Computed values

- Ga4NP2As [P3m1], (11-20) surface, 5.6 Å film: HSE06 hybrid DFT calculated electronic band gap 1.73 eV
- CrNi5Zn4 [P4/mmm]: DFT (PBEsol) mean density of states in a window of roughly ±0.2 eV centred on EF 0.555 states/eV per atom, arithmetic mean of the Voigt and Reuss shear moduli 80.16 GPa, modulus of elasticity (Hill average) 210.4 GPa, C11 312.0 GPa, C12 88.68 GPa, C13 162.4 GPa
- ScRh4 [C2/m], Lu substituting for Sc, 1 in 6: r2SCAN+SOC substitution energy E_sub 0.31 eV
- Sr2Pt3PdAl4 [P-4m2], neutral vacant strontium site, supercell size: 30 atoms: vdW-DF2 mean density of states in a window of roughly ±0.4 eV centred on EF 0.469 states/eV per atom
- Al2SiTe [I-42d]: r2SCAN meta-GGA ΔEf -0.20 eV/atom
- Sc2Ni2Si [Immm]: HSE06 hybrid DFT calculated electronic band gap 0.00 eV
- Pt3TeS3Se2 [P3m1]: r2SCAN+D3(BJ) lattice constant a 3.698 Å, length of lattice vector c 15.26 Å
- Ag3CdHg2P3S12 [C2]: DFT-LDA calculated electronic band gap 1.52 eV